Relaxed structures from a DFT study of these cases:
- C on Ga's site with added H near the interface of Al2O3 on GaN(0001)
- C on Ga's site near the interface of Al2O3 on GaN(0001)

They can include metastable forms and reference structures, such as a clean host or a free molecule. Learned potentials proposed many of the starting structures, and made any amorphous part.

A periodic cell (Al52CGa74H5N75O79, charge +1, net moment 1 μB), relaxed in r2SCAN:
286
Lattice="11.4785 0 0 -0.4415 11.47 0 -0.3313 -0.3754 23.6772" pbc="T T T"
N 7.86 5.501 0.04
N 0.794 10.096 0.037
N 8.742 2.464 0.109
N 2.526 4.011 0.088
N 10.954 4.792 0.128
N 6.963 8.56 0.148
N 6.542 0.183 0.227
N 0.338 1.697 0.189
N 4.75 6.269 0.161
N 1.686 7.069 0.249
N 3.907 9.374 0.186
N 10.045 7.837 0.292
N 9.154 10.894 0.283
Ga 5.161 1.491 0.669
Ga 2.16 2.201 0.7
Ga 7.357 3.742 0.669
Ga 4.314 4.476 0.748
Ga 2.546 10.635 0.736
Ga 8.302 0.741 0.844
Ga 10.476 3.015 0.764
Ga 1.225 5.251 0.795
Ga 9.575 6.008 0.796
Ga 6.555 6.756 0.761
Ga 3.486 7.58 0.805
Ga 0.343 8.365 0.823
Ga 5.673 9.839 0.813
Ga 10.966 11.347 0.786
Ga 8.684 9.091 0.876
N 5.192 1.457 2.664
N 2.116 2.218 2.675
N 10.508 2.985 2.721
N 7.401 3.74 2.675
N 4.312 4.504 2.715
N 1.233 5.277 2.74
N 9.615 6.022 2.749
N 6.535 6.8 2.725
N 3.446 7.577 2.747
N 2.548 10.641 2.704
N 10.959 11.393 2.733
N 8.294 0.708 2.775
N 0.359 8.345 2.764
N 8.726 9.107 2.801
N 5.657 9.873 2.753
Ga 3.439 0.957 3.331
Ga 5.646 3.231 3.327
Ga 7.842 5.51 3.347
Ga 4.77 6.286 3.345
Ga 3.879 9.375 3.348
Ga 6.516 0.203 3.357
Ga 0.36 1.714 3.352
Ga 8.734 2.5 3.364
Ga 2.554 3.993 3.353
Ga 10.949 4.761 3.375
Ga 1.683 7.057 3.371
Ga 10.057 7.813 3.361
Ga 6.959 8.582 3.387
Ga 0.802 10.132 3.378
Ga 9.186 10.901 3.381
N 6.532 0.205 5.314
N 3.435 0.967 5.298
N 0.36 1.713 5.321
N 8.754 2.49 5.329
N 5.65 3.246 5.295
N 2.546 4.008 5.322
N 10.956 4.763 5.337
N 7.85 5.53 5.304
N 4.769 6.308 5.306
N 1.679 7.061 5.328
N 10.056 7.817 5.314
N 6.97 8.604 5.335
N 3.884 9.381 5.305
N 0.798 10.129 5.331
N 9.198 10.902 5.337
Ga 5.199 1.47 5.939
Ga 7.414 3.753 5.945
Ga 4.322 4.521 5.919
Ga 9.613 6.029 5.936
Ga 6.54 6.812 5.938
Ga 3.452 7.594 5.916
Ga 0.339 8.336 5.908
Ga 8.747 9.112 5.938
Ga 5.651 9.893 5.939
Ga 2.567 10.657 5.933
Ga -0.076 -0.063 5.971
Ga 8.303 0.701 5.953
Ga 2.114 2.229 5.97
Ga 10.521 2.981 5.978
Ga 1.232 5.284 5.973
N 8.322 0.688 7.916
N 5.191 1.476 7.894
N 2.109 2.247 7.946
N 7.425 3.755 7.901
N 4.315 4.543 7.872
N 9.609 6.021 7.889
N 6.551 6.836 7.892
N 3.448 7.62 7.879
N 0.323 8.329 7.861
N 8.768 9.115 7.891
N 5.658 9.913 7.894
N 2.568 10.665 7.893
N -0.041 -0.085 7.951
N 10.544 2.973 7.952
N 1.224 5.317 7.974
Ga 6.535 0.233 8.544
Ga 8.755 2.474 8.536
Ga 5.641 3.265 8.494
Ga 7.849 5.542 8.549
Ga 4.777 6.33 8.47
Ga 1.685 7.131 8.465
Ga 10.055 7.798 8.498
Ga 6.992 8.64 8.501
Ga 3.899 9.406 8.508
Ga 0.835 10.073 8.477
Ga 3.435 0.975 8.562
Ga 0.372 1.685 8.63
Ga 2.571 4.034 8.556
Ga 10.913 4.776 8.582
Ga 9.219 10.887 8.559
N 5.62 3.296 10.421
N 4.765 6.368 10.403
N 9.826 7.675 10.425
N 6.993 8.694 10.438
N 6.518 0.292 10.5
N 3.387 0.983 10.529
N 8.764 2.476 10.477
N 2.56 4.109 10.527
N 7.803 5.542 10.516
N 1.587 7.375 10.482
N 3.899 9.444 10.464
N 0.915 9.753 10.458
N 9.274 10.876 10.511
N 0.38 1.602 10.637
N 10.888 4.774 10.566
C 0.978 8.508 10.996
Ga 7.391 3.725 11.054
Ga 4.374 4.599 11.084
Ga 1.173 5.36 11.074
Ga 6.528 6.894 11.078
Ga 3.593 7.686 11.109
Ga 8.766 9.136 11.123
Ga 5.688 9.972 11.072
Ga 8.323 0.694 11.169
Ga 5.171 1.563 11.168
Ga 2.121 2.296 11.227
Ga 10.502 2.928 11.157
Ga 2.66 10.69 11.231
Ga 9.521 5.978 11.34
Ga -0.488 11.232 11.325
H 0.616 8.385 12.031
H 8.381 0.579 12.698
O 6.614 7.416 12.832
O 4.806 1.963 12.927
O 7.317 3.368 12.87
O 4.787 4.801 12.912
O 1.082 5.119 12.879
O 3.867 7.511 12.898
O 9.121 8.956 12.922
O 5.344 9.994 12.876
O 1.84 2.539 13.058
O 10.387 3.028 13.072
O -0.16 10.688 13.056
O 2.586 10.871 13.078
O 9.017 6.105 13.155
O 0.192 7.838 13.633
Al 8.177 7.686 13.702
Al 5.606 3.323 13.755
Al 0.479 3.64 13.831
Al 5.322 8.379 13.834
Al 8.72 2.906 13.892
Al 4.029 6.061 13.944
Al 4.185 10.88 13.947
Al 0.835 6.366 14.13
Al 10.629 9.208 14.099
Al 1.151 11.231 14.329
Al 2.822 2.468 14.563
O 8.637 1.323 14.73
O 2.476 6.136 14.828
O -0.327 5.144 14.862
O 6.961 8.634 14.869
O 5.513 0.476 15.011
O 4.127 3.636 15.002
Al 9.294 5.717 14.962
O 5.106 6.877 15.042
O 4.244 9.414 14.973
O 0.359 0.887 15.075
O 3.012 0.798 15.209
O 6.633 2.965 15.232
O 8.944 3.994 15.21
O 9.485 7.583 15.155
O 9.463 10.236 15.209
O 0.754 9.82 15.332
Al 10.122 0.503 15.363
O 1.357 3.185 15.398
Al 7.013 1.166 15.593
O 7.485 5.905 15.711
Al 7.977 9.632 15.957
Al 6.5 7.321 16.151
Al 7.436 4.191 16.33
Al 4.485 0.844 16.507
O 7.267 11.1 16.548
Al 0.604 1.963 16.63
Al 2.42 6.475 16.563
Al 4.343 3.966 16.746
Al -0.19 5.011 16.66
Al 4.043 9.148 16.666
O 10.319 1.381 16.864
O 0.739 6.426 16.877
O 2.553 8.212 16.86
Al 0.981 9.167 16.919
O 9.713 5.802 16.986
Al 9.578 7.589 17.055
O 7.935 8.289 17.131
O 6.137 1.425 17.209
O 3.804 2.37 17.279
O 5.912 4.498 17.405
O 5.293 8.035 17.353
O 10.77 8.866 17.433
O -0.069 3.502 17.533
O 3.24 5.207 17.461
O 3.949 10.751 17.452
O 8.496 3.79 17.798
Al 9.576 2.441 18.038
Al 7.148 0.362 18.079
O 1.501 1.367 18.09
O 1.558 9.863 18.509
Al 9.048 5.334 18.715
O 8.488 1.18 18.771
Al 3.297 2.322 18.973
O 9.682 7.212 19.014
Al 5.059 7.672 19.076
Al 10.266 9.294 19.117
Al 1.52 -0.014 19.218
Al 5.881 4.633 19.23
O 5.895 10.781 19.237
O -0.636 11.007 19.315
Al 0.296 3.452 19.415
O 2.115 3.662 19.354
Al 2.918 5.308 19.393
O 3.737 8.81 19.434
O 8.676 10.113 19.356
Al 4.077 10.652 19.359
O 10.562 2.172 19.531
O 10.703 4.948 19.46
O 4.639 6.01 19.458
O 1.665 6.636 19.457
O 3.385 0.611 19.604
Al 9.852 0.483 19.688
O 4.79 3.267 19.683
O 7.527 5.202 19.719
Al 1.934 8.44 19.662
Al -0.204 6.659 19.82
O 6.493 8.084 19.938
Al 7.104 9.677 19.857
O 0.105 8.493 20.084
O 1.57 -0.27 21.148
O 0.529 3.615 21.328
O 3.03 5.132 21.311
O 3.97 10.627 21.324
O 9.313 0.623 21.419
O 6.724 2.081 21.351
O 5.8 4.765 21.533
O 2.03 8.652 21.479
O 3.398 2.286 21.567
Al 5.231 2.934 21.564
O 8.958 3.856 21.585
O 10.78 6.315 21.563
O 7.231 9.757 21.631
Al 3.159 0.461 21.679
Al 7.599 5.13 21.654
O 8.017 6.92 21.731
O 4.824 7.646 21.748
O 10.021 9.263 21.745
Al 0.466 9.597 21.765
Al 8.344 2.13 21.894
Al 2.228 3.639 21.878
Al 10.601 4.519 21.922
Al 6.627 8.068 21.884
Al 4.472 5.898 21.969
Al 3.66 9.008 22.006
Al 9.625 7.526 22.14
Al 8.753 10.474 22.142
H -0.012 1.304 22.844
H 6.246 -0.217 22.882
H 1.35 6.72 22.905
N 3.093 0.518 23.656
N 5.26 2.871 23.655

A periodic cell (Al52CGa74H5N75O79, charge +2), relaxed in r2SCAN:
286
Lattice="11.4785 0 0 -0.4415 11.47 0 -0.3313 -0.3754 23.6772" pbc="T T T"
N 7.859 5.503 0.047
N 0.794 10.094 0.043
N 8.739 2.463 0.111
N 2.525 4.012 0.09
N 10.951 4.794 0.132
N 6.539 0.18 0.231
N 0.336 1.696 0.187
N 4.749 6.27 0.168
N 6.963 8.559 0.156
N 3.906 9.371 0.192
N 1.684 7.07 0.258
N 10.045 7.838 0.3
N 9.152 10.892 0.29
Ga 5.16 1.491 0.665
Ga 2.159 2.199 0.691
Ga 7.354 3.743 0.666
Ga 4.313 4.475 0.745
Ga 2.546 10.634 0.733
Ga 8.299 0.74 0.842
Ga 10.472 3.015 0.758
Ga 1.224 5.25 0.795
Ga 9.573 6.011 0.799
Ga 6.554 6.757 0.765
Ga 3.485 7.579 0.808
Ga 0.342 8.366 0.828
Ga 5.671 9.836 0.816
Ga 10.964 11.347 0.783
Ga 8.682 9.089 0.881
N 5.19 1.458 2.664
N 2.113 2.216 2.669
N 10.501 2.985 2.718
N 7.398 3.744 2.678
N 4.311 4.505 2.716
N 1.229 5.277 2.748
N 6.532 6.802 2.736
N 2.546 10.64 2.705
N 10.952 11.393 2.734
N 8.288 0.707 2.777
N 9.611 6.029 2.76
N 3.441 7.576 2.758
N 0.356 8.345 2.778
N 8.723 9.105 2.814
N 5.653 9.87 2.762
Ga 3.437 0.956 3.323
Ga 0.355 1.716 3.339
Ga 5.644 3.23 3.321
Ga 2.554 3.987 3.34
Ga 7.838 5.512 3.348
Ga 4.768 6.285 3.343
Ga 3.874 9.375 3.348
Ga 6.509 0.201 3.355
Ga 8.727 2.499 3.357
Ga 10.94 4.759 3.364
Ga 1.679 7.055 3.372
Ga 10.056 7.817 3.37
Ga 6.954 8.582 3.393
Ga 0.8 10.139 3.372
Ga 9.179 10.903 3.377
N 6.519 0.201 5.317
N 3.431 0.966 5.292
N 0.351 1.719 5.308
N 8.74 2.488 5.327
N 5.648 3.249 5.295
N 2.547 4 5.314
N 10.94 4.761 5.334
N 7.849 5.537 5.317
N 4.769 6.308 5.313
N 1.672 7.056 5.349
N 10.061 7.827 5.348
N 3.873 9.378 5.315
N 0.792 10.145 5.329
N 9.184 10.903 5.341
N 6.966 8.606 5.355
Ga 8.287 0.703 5.946
Ga 5.191 1.474 5.93
Ga 7.409 3.756 5.941
Ga 4.319 4.519 5.912
Ga 1.222 5.255 5.939
Ga 9.611 6.029 5.929
Ga 6.535 6.813 5.945
Ga 3.454 7.591 5.907
Ga 0.355 8.365 5.901
Ga 8.739 9.122 5.938
Ga 5.637 9.894 5.944
Ga 2.56 10.663 5.938
Ga 11.388 -0.05 5.96
Ga 2.107 2.22 5.955
Ga 10.507 2.974 5.962
N -0.079 -0.055 7.925
N 8.294 0.686 7.913
N 5.185 1.487 7.885
N 2.097 2.232 7.929
N 10.515 2.97 7.938
N 7.425 3.772 7.904
N 4.312 4.545 7.87
N 9.619 6.043 7.919
N 6.544 6.839 7.912
N 3.436 7.604 7.898
N 0.368 8.37 7.894
N 8.77 9.118 7.939
N 5.634 9.901 7.909
N 2.555 10.673 7.893
N 1.205 5.265 7.952
Ga 1.678 7.065 8.332
Ga 10.088 7.824 8.38
Ga 6.508 0.232 8.536
Ga 8.734 2.47 8.528
Ga 5.641 3.268 8.488
Ga 2.582 3.998 8.531
Ga 4.771 6.322 8.488
Ga 6.975 8.641 8.507
Ga 3.859 9.403 8.516
Ga 0.812 10.16 8.537
Ga 3.436 0.977 8.563
Ga 0.356 1.702 8.621
Ga 10.895 4.747 8.573
Ga 7.848 5.554 8.554
Ga 9.204 10.918 8.562
N 5.637 3.313 10.415
N 4.743 6.373 10.423
N 6.471 0.277 10.489
N 3.426 0.997 10.521
N 8.725 2.471 10.475
N 2.611 4.013 10.506
N 7.842 5.584 10.529
N 10.505 7.588 10.527
N 6.986 8.694 10.453
N 3.82 9.413 10.471
N 0.864 10.248 10.481
N 9.237 10.932 10.521
N 0.359 1.674 10.627
N 10.85 4.698 10.567
N 1.431 7.062 10.57
C 0.227 7.407 10.646
H 0.665 9.365 10.937
Ga 7.384 3.743 11.057
Ga 4.385 4.59 11.097
Ga 1.171 5.055 11.086
Ga 6.518 6.888 11.101
Ga 5.605 9.97 11.064
Ga 8.242 0.726 11.175
Ga 5.159 1.582 11.168
Ga 2.139 2.231 11.24
Ga 10.455 2.883 11.177
Ga 3.572 7.685 11.168
Ga 8.582 9.346 11.242
Ga 2.582 10.719 11.221
Ga -0.061 -0.128 11.325
Ga 9.524 5.838 11.424
H 8.288 0.537 12.698
O 6.623 7.391 12.847
O 4.803 1.988 12.924
O 7.325 3.387 12.869
O 4.795 4.805 12.915
O 1.081 5.043 12.885
O 3.862 7.491 12.93
O 9.137 8.863 12.863
O 5.34 9.965 12.874
O 1.836 2.491 13.065
O 10.369 3.012 13.087
O -0.198 10.724 13.06
O 2.589 10.877 13.082
O 9.027 6.056 13.178
O 0.212 7.818 13.456
Al 8.184 7.638 13.733
Al 5.612 3.328 13.763
Al 8.7 2.898 13.923
Al 0.472 3.599 13.864
Al 5.329 8.362 13.858
Al 4.027 6.036 13.975
Al 10.703 9.189 14.05
Al 4.178 10.861 13.954
Al 0.832 6.367 14.065
Al 1.154 11.219 14.32
Al 2.838 2.448 14.568
O 8.645 1.295 14.714
O 2.453 6.134 14.82
O -0.305 5.149 14.868
O 6.978 8.615 14.864
O 5.523 0.467 14.995
O 4.133 3.644 15.002
Al 9.321 5.694 15.008
O 4.262 9.403 14.985
O 0.38 0.858 15.105
O 5.112 6.86 15.057
O 9.522 7.563 15.135
O 3.028 0.78 15.218
O 6.664 2.953 15.216
O 8.967 3.974 15.237
O 9.465 10.21 15.155
O 0.75 9.759 15.281
Al 10.134 0.477 15.357
O 1.37 3.163 15.405
Al 7.026 1.14 15.585
O 7.499 5.896 15.693
Al 7.999 9.618 15.949
Al 6.513 7.308 16.166
Al 7.442 4.181 16.339
Al 4.498 0.836 16.505
O 7.285 11.083 16.543
Al 0.608 1.951 16.644
Al 2.409 6.479 16.559
Al -0.167 5.015 16.673
Al 4.055 9.144 16.68
Al 4.339 3.969 16.753
O 2.56 8.214 16.847
O 10.315 1.38 16.852
O 0.731 6.449 16.905
Al 0.981 9.156 16.904
O 9.721 5.793 16.977
Al 9.602 7.583 17.06
O 7.953 8.268 17.115
O 6.153 1.414 17.194
O 3.816 2.365 17.275
O 5.916 4.498 17.398
O 5.308 8.031 17.36
O 10.766 8.886 17.421
O -0.058 3.499 17.532
O 3.233 5.209 17.453
O 3.962 10.749 17.454
O 8.498 3.789 17.807
Al 9.577 2.436 18.036
Al 7.159 0.35 18.074
O 1.513 1.37 18.101
O 1.556 9.86 18.494
Al 9.052 5.331 18.721
O 8.493 1.175 18.769
Al 3.293 2.315 18.967
O 9.694 7.206 18.999
Al 5.064 7.67 19.083
Al 10.273 9.303 19.112
Al 1.527 -0.02 19.22
Al 5.883 4.632 19.23
O 5.903 10.779 19.238
O -0.632 11.013 19.313
Al 0.299 3.45 19.419
O 2.119 3.662 19.356
Al 2.92 5.309 19.397
O 3.739 8.811 19.428
O 8.68 10.11 19.358
Al 4.087 10.652 19.364
O 10.564 2.173 19.528
O 10.709 4.948 19.458
O 4.642 6.006 19.452
O 1.671 6.637 19.462
O 3.391 0.606 19.607
Al 9.855 0.485 19.692
O 4.79 3.266 19.678
O 7.528 5.205 19.72
Al 1.936 8.441 19.659
Al -0.197 6.66 19.82
O 6.497 8.084 19.945
Al 7.11 9.678 19.866
O 0.106 8.496 20.079
O 1.574 -0.275 21.147
O 0.529 3.615 21.331
O 3.033 5.131 21.314
O 3.976 10.623 21.328
O 9.315 0.623 21.423
O 6.723 2.08 21.351
O 5.801 4.764 21.535
O 2.031 8.651 21.48
O 3.4 2.285 21.569
Al 5.23 2.933 21.558
O 8.958 3.857 21.588
O 10.781 6.317 21.563
O 7.234 9.756 21.638
Al 3.163 0.459 21.676
Al 7.599 5.131 21.654
O 8.02 6.919 21.737
O 4.825 7.645 21.75
O 10.025 9.263 21.752
Al 0.468 9.595 21.766
Al 8.342 2.129 21.893
Al 2.229 3.638 21.877
Al 10.602 4.52 21.923
Al 6.628 8.068 21.888
Al 4.474 5.896 21.975
Al 3.66 9.005 22.009
Al 9.628 7.527 22.146
Al 8.757 10.473 22.145
H -0.017 1.302 22.842
H 6.243 -0.224 22.886
H 1.348 6.723 22.914
N 3.093 0.516 23.656
N 5.259 2.871 23.657

A periodic cell (Al52CGa74H5N75O79, charge +3, net moment 1 μB), relaxed in r2SCAN:
286
Lattice="11.4785 0 0 -0.4415 11.47 0 -0.3313 -0.3754 23.6772" pbc="T T T"
N 7.857 5.498 0.04
N 0.795 10.088 0.041
N 8.741 2.46 0.112
N 2.527 4.011 0.077
N 10.951 4.787 0.134
N 6.539 0.177 0.228
N 0.337 1.69 0.189
N 4.745 6.267 0.164
N 6.96 8.556 0.151
N 3.901 9.367 0.192
N 1.682 7.065 0.26
N 10.043 7.835 0.307
N 9.154 10.891 0.293
Ga 5.161 1.487 0.664
Ga 2.158 2.2 0.689
Ga 7.356 3.738 0.668
Ga 4.313 4.471 0.742
Ga 2.545 10.633 0.736
Ga 8.298 0.737 0.843
Ga 10.474 3.007 0.762
Ga 1.224 5.244 0.795
Ga 9.571 6.003 0.798
Ga 6.553 6.752 0.761
Ga 3.481 7.574 0.811
Ga 0.342 8.36 0.831
Ga 5.67 9.834 0.813
Ga 10.967 11.342 0.789
Ga 8.678 9.088 0.88
N 5.187 1.448 2.663
N 2.113 2.207 2.669
N 10.503 2.973 2.72
N 7.396 3.73 2.675
N 4.31 4.493 2.712
N 1.23 5.265 2.747
N 6.531 6.791 2.727
N 2.543 10.63 2.71
N 10.956 11.382 2.741
N 8.287 0.699 2.776
N 9.61 6.013 2.752
N 3.441 7.566 2.759
N 0.356 8.334 2.779
N 8.72 9.097 2.808
N 5.652 9.863 2.757
Ga 3.435 0.948 3.323
Ga 0.357 1.707 3.342
Ga 5.642 3.219 3.319
Ga 2.554 3.977 3.34
Ga 7.836 5.499 3.342
Ga 4.769 6.272 3.339
Ga 3.876 9.365 3.342
Ga 6.509 0.193 3.351
Ga 8.728 2.489 3.357
Ga 10.94 4.748 3.362
Ga 1.68 7.043 3.37
Ga 10.048 7.802 3.356
Ga 6.953 8.571 3.384
Ga 0.798 10.123 3.377
Ga 9.177 10.892 3.372
N 6.522 0.19 5.314
N 3.426 0.948 5.302
N 0.353 1.704 5.32
N 8.744 2.475 5.329
N 5.643 3.229 5.295
N 2.547 3.981 5.316
N 10.943 4.745 5.331
N 7.845 5.515 5.304
N 4.769 6.289 5.309
N 10.047 7.802 5.321
N 6.965 8.589 5.338
N 3.878 9.366 5.313
N 0.789 10.116 5.35
N 9.185 10.889 5.335
N 1.676 7.038 5.35
Ga 11.381 -0.065 5.942
Ga 8.29 0.689 5.941
Ga 5.192 1.454 5.93
Ga 7.406 3.739 5.933
Ga 4.318 4.501 5.912
Ga 1.222 5.237 5.932
Ga 9.605 6.011 5.927
Ga 6.54 6.797 5.931
Ga 3.463 7.577 5.896
Ga 0.325 8.317 5.882
Ga 8.738 9.101 5.932
Ga 5.649 9.879 5.933
Ga 2.567 10.642 5.921
Ga 2.108 2.208 5.965
Ga 10.508 2.966 5.967
N -0.071 -0.087 7.947
N 8.306 0.671 7.911
N 5.174 1.453 7.892
N 7.413 3.74 7.895
N 4.306 4.522 7.875
N 9.607 6.002 7.889
N 6.553 6.821 7.893
N 3.45 7.592 7.892
N 0.329 8.301 7.886
N 8.768 9.105 7.896
N 5.648 9.892 7.895
N 2.551 10.637 7.913
N 2.097 2.219 7.955
N 10.529 2.956 7.952
N 1.211 5.254 7.957
Ga 1.688 7.045 8.292
Ga 0.796 10.081 8.36
Ga 6.522 0.215 8.531
Ga 8.737 2.458 8.519
Ga 5.634 3.24 8.481
Ga 7.845 5.521 8.539
Ga 4.79 6.298 8.466
Ga 10.037 7.776 8.493
Ga 6.989 8.625 8.496
Ga 3.898 9.385 8.507
Ga 3.426 0.953 8.562
Ga 0.354 1.678 8.623
Ga 2.574 3.998 8.556
Ga 10.899 4.753 8.574
Ga 9.194 10.879 8.555
N 5.615 3.267 10.41
N 4.804 6.33 10.403
N 9.831 7.663 10.424
N 7.009 8.684 10.44
N 6.501 0.277 10.491
N 3.375 0.947 10.534
N 8.743 2.463 10.462
N 2.569 4.066 10.542
N 7.817 5.52 10.515
N 3.914 9.421 10.466
N 0.964 9.625 10.548
N 9.247 10.88 10.52
N 0.354 1.62 10.646
N 10.886 4.762 10.571
N 1.636 7.262 10.622
C 1.188 8.428 10.659
Ga 7.377 3.71 11.047
Ga 10.457 2.937 11.147
Ga 4.389 4.568 11.081
Ga 1.164 5.22 11.146
Ga 6.565 6.878 11.076
Ga 3.706 7.667 11.122
Ga 8.785 9.126 11.12
Ga 5.71 9.963 11.078
Ga 8.275 0.702 11.168
Ga 5.164 1.545 11.162
Ga 2.122 2.253 11.235
Ga 9.523 5.968 11.331
Ga 2.716 10.675 11.269
Ga 11.253 -0.058 11.452
H 8.39 0.572 12.694
O 6.643 7.431 12.826
O 4.786 1.918 12.924
O 7.3 3.322 12.856
O 4.841 4.775 12.9
O 1.077 5.097 12.949
O 3.926 7.54 12.907
O 9.185 8.94 12.921
O 5.351 10.024 12.881
O 1.815 2.474 13.057
O 10.359 2.967 13.06
O -0.169 10.702 13.054
O 2.574 10.809 13.104
O 9.047 6.121 13.154
O 0.421 7.843 13.615
H 1.236 8.371 13.591
Al 8.199 7.69 13.696
Al 5.601 3.275 13.757
Al 0.446 3.576 13.825
Al 5.366 8.418 13.849
Al 8.69 2.882 13.893
Al 4.152 6.067 13.908
Al 4.189 10.904 13.97
Al 10.578 9.222 14.165
Al 1.587 -0.213 14.346
Al 0.889 6.25 14.356
Al 2.819 2.454 14.559
O 8.615 1.306 14.735
O -0.394 5.027 14.817
O 2.626 6.107 14.769
O 7.012 8.658 14.856
O 5.506 0.497 15.04
O 4.136 3.591 14.996
Al 9.306 5.693 14.952
O 5.177 6.895 15.038
O 4.276 9.428 14.989
O 0.351 0.874 15.11
O 9.633 7.616 15.106
O 3.005 0.777 15.199
O 6.63 2.966 15.233
O 8.903 3.986 15.194
O 9.457 10.269 15.239
O 0.733 9.774 15.277
Al 10.106 0.542 15.397
O 1.357 3.178 15.381
Al 7.005 1.178 15.623
O 7.552 5.947 15.713
Al 7.97 9.671 15.98
Al 6.542 7.343 16.162
Al 7.428 4.208 16.32
O 0.794 6.461 16.37
Al 4.483 0.86 16.538
Al 2.531 6.504 16.491
Al -0.15 5.004 16.614
O 7.253 11.12 16.58
Al 0.611 1.992 16.659
Al 4.335 3.957 16.74
Al 4.08 9.173 16.69
O 2.576 8.231 16.837
O 10.3 1.484 16.852
Al 1.009 9.193 16.911
O 9.794 5.826 16.97
Al 9.621 7.603 17.04
O 7.982 8.29 17.096
O 6.133 1.453 17.235
O 3.787 2.374 17.298
O 5.906 4.523 17.38
O 3.213 5.205 17.435
O 5.326 8.049 17.355
O 10.819 8.854 17.434
O 0.039 3.564 17.548
O 3.958 10.767 17.465
O 8.506 3.835 17.784
Al 7.128 0.38 18.115
O 1.486 1.351 18.082
Al 9.526 2.457 18.073
O 1.568 9.874 18.496
Al 9.057 5.361 18.719
O 8.478 1.19 18.794
Al 3.34 2.339 19.019
O 9.685 7.227 18.998
Al 5.069 7.679 19.083
Al 10.267 9.301 19.12
Al 1.523 -0.007 19.221
Al 5.886 4.65 19.222
O 1.62 6.643 19.334
O 8.673 10.118 19.334
O 5.889 10.784 19.258
O -0.636 11.012 19.305
Al 0.306 3.471 19.421
O 2.136 3.665 19.375
Al 2.908 5.324 19.379
O 4.63 6.014 19.423
O 3.733 8.807 19.408
Al 4.074 10.653 19.381
O 10.562 2.194 19.516
O 10.701 4.967 19.46
O 3.386 0.616 19.608
Al 1.93 8.445 19.647
Al 9.86 0.492 19.696
O 4.822 3.27 19.678
O 7.53 5.218 19.712
Al -0.224 6.673 19.846
O 6.504 8.091 19.937
Al 7.11 9.687 19.872
O 0.106 8.501 20.084
O 1.573 -0.281 21.143
O 6.731 2.08 21.347
O 0.526 3.63 21.323
O 3.011 5.173 21.295
O 3.959 10.616 21.324
O 9.325 0.625 21.422
O 3.403 2.298 21.548
O 5.794 4.776 21.527
O 2.032 8.626 21.466
Al 5.246 2.938 21.572
O 8.957 3.859 21.583
O 10.778 6.323 21.575
O 7.24 9.76 21.639
Al 3.157 0.463 21.681
Al 7.597 5.134 21.658
O 8.019 6.921 21.734
O 4.825 7.648 21.737
O 10.022 9.263 21.745
Al 0.47 9.589 21.769
Al 8.347 2.131 21.898
Al 2.23 3.655 21.863
Al 10.597 4.52 21.932
Al 6.629 8.07 21.889
Al 4.466 5.904 21.977
Al 3.654 8.999 22.015
Al 9.62 7.531 22.159
Al 8.761 10.477 22.153
H -0.018 1.293 22.844
H 6.246 -0.224 22.883
H 1.348 6.718 22.916
N 3.092 0.517 23.652
N 5.261 2.868 23.651
